Computed values

At the PET-MAD-S 1.6 (machine-learned potential) level, tetragonal HfNbGe$_{2}$ [P4/mmm, #123] shows a B$_{0}$ of 141 GPa. According to GGA-PBEsol, K3AgCl4 [Pm-3m] has a formation energy of -1.5 eV/atom. According to GGA-PBEsol, PbNb2O6 [P-31m] has a formation energy of -2.5 eV/atom. At the GGA-PBEsol level, cubic LuAu$_{2}$ [Fd$\bar{3}$m, #227] shows a crystallographic density D$_{x}$ of 15.93 g cm⁻³, an average nearest-neighbor distance of 2.916 angstrom, a cell parameter a of 7.799 angstrom and an average distance from the Au site to its 6 nearest neighbors of 2.757 angstrom.